Simulation summary

GaSiO3 (space group P-31m), shear strain of +0.75% between the [1-100] and [0001] directions / HLE17 / hole effective mass m_h* harmonically averaged over directions: 0.662 mₑ